Calculated properties

compound  symmetry  case  functional  remark  surface energy per unit area [J/m2]
LiGaSe<sub>2</sub>  I-42d, tetragonal  (110) facet, t<sub>film</sub> = 6.2 Å  MACE-MPA-0 (machine-learned potential)  -  0.4
Ti2CN  Pmmn  (100) surface, 4.5 Å film  optB88-vdW  doubtful: it includes the strain energy of another functional's geometry  3.6
monoclinic KO<sub>3</sub>Cl  -  (010) facet, t<sub>film</sub> = 5.6 Å  DFT-LDA  -  0.3
galena (PbS)  Fm-3m, cubic  (110) facet, t<sub>film</sub> = 10.6 Å  PW91  doubtful: it includes the strain energy of another functional's geometry  0.5
rock-salt NaF  Fm-3m  (001) surface, 6.9 Å film  revPBE+D3(BJ)  -  0.6
C49 TiSi<sub>2</sub>  -  (001) facet, t<sub>film</sub> = 3.6 Å  GGA-PBEsol  -  2.0
OsGa<sub>3</sub>  P4<sub>2</sub>/mnm, tetragonal  (001) facet, t<sub>film</sub> = 13.5 Å  GGA-PBEsol  -  2.1
Sr<sub>2</sub>ZrTiO<sub>6</sub>  I4/m, tetragonal  (100) facet, t<sub>film</sub> = 11.2 Å  GGA-PBEsol  -  1.1